DFT results

orthorhombic AlInN$_{2}$ [Pmn2$_{1}$], neutral N vacancy (site 2 of 4), 32-atom cell, chemical potentials of the pure elements by PET-OMat-S (machine-learned potential) => E$_{form}$ 1.6 eV
monoclinic CdNaTe$_{2}$Tl [C2/m], neutral Tl vacancy, 30-atom cell, chemical potentials of the pure elements by DFT (PBEsol) => E$_{form}$ 1.1 eV